intermetallic Zr₅Sn₄ (space group P6₃/mcm) by r2SCAN+rVV10 → width of the spectral range with hyperbolic behavior 0.00 eV, CIELAB chroma C*_ab 5, lightness index L* 74, redness (a*) 4, yellowness (b*) 3, smallest eigenvalue of the plasma frequency tensor 2.31 eV
intermetallic TbCu₆Al₆ (space group Immm) by r2SCAN → width of the spectral range with hyperbolic behavior 0.00 eV, CIELAB chroma C*_ab 2, lightness index L* 80, redness (a*) -1, yellowness (b*) 2, smallest eigenvalue of the plasma frequency tensor 4.91 eV